At the HSE06 level, TiMo$_3$ (space group Immm) (remark: doubtful: it includes the strain energy of another functional's geometry) shows a formation energy of -0.1 eV per atom. According to optB86b-vdW, Pb substituting for Tl in CaTl2O4 (space group Cmcm) (1 in 12) (remark: doubtful: it includes the strain energy of another functional's geometry) has a substitution energy of -0.7 eV.